First-principles data

With r²SCAN+rVV10, we obtain for the lead europium selenide Pb3EuSe4 in #65 a bulk modulus of 54 GPa.
Calculations on the rubidium silver niobium sulfide RbAg2NbS4 in #2 with r²SCAN+rVV10 yield a formation energy of -0.84 eV/atom.